* monoclinic Br8 Tl2 U1 [No. 12]: r²SCAN+rVV10 net moment 0.0 μB/atom
* rhombohedral Co1 K3 O8 Tl3 [No. 166]: r²SCAN net moment 0.1 μB/atom
* monoclinic Ce1 Na1 Pd1 Se3 [No. 11]: r²SCAN+rVV10 net moment 0.0 μB/atom
* tetragonal Mg3 Sc4 Zr1 [No. 123]: r²SCAN net moment 0.0 μB/atom